compound, method, remark, result
hafnium disulfide monolayer on an AuIn2 (111) electrode, r2SCAN+rVV10, -, unrelaxed work of separation W_sep 0.527 J/m2; equilibrium interlayer distance deq 2.609 Å; WF of the contact 4.199 eV; sheet-induced vacuum level shift 0.886 eV
cubic boron nitride (110) grown on tungsten mononitride (0001), r2SCAN+rVV10, this method missed its lab check, zero-frequency relative permittivity of the film in the normal direction 7.13
Immm V3B4(001) on F-43m SiC(110), r2SCAN+rVV10 with HSE06 band edges, this method failed a lab check: a barrier's change between two metals on one substrate, φBn 0.60 eV; φBp 1.63 eV
hafnium disulfide monolayer on a gold (110) electrode, r2SCAN+rVV10 with HSE06 band edges, "this method failed a lab check: a barrier's change between two contacts, against spectra", φBn 0.285 eV; φBp 1.768 eV
Dy on AlSb(110), r2SCAN with HSE06 band edges, this method failed a lab check: a barrier's change between two contacts on one III–V crystal; this method failed a lab check: a barrier's change between two nitrides or other such compounds on Si or Ge; 4f levels left out, φBn 0.66 eV; φBp 0.92 eV
film of AuSn (0001) on AlGaN2 (100) [wurtzite (11-20)], r2SCAN+rVV10 with HSE06 band edges, this method failed a lab check: a barrier's change between two metals on one substrate, φBn 1.79 eV; φBp 2.60 eV
β-W (100) grown on magnesium fluoride (110), r2SCAN+rVV10, this method failed a lab check: work of separation, interface separation energy 0.71 J/m2
Ir3Pb/a-Al2O3, r2SCAN with HSE06 band edges, a learned potential made the glass; doubtful, φBp 3.911 eV